When Na2TcPb [P-6m2, No. 187] is calculated with DFT-r2SCAN, the formation energy per atom is -0.12 eV/atom.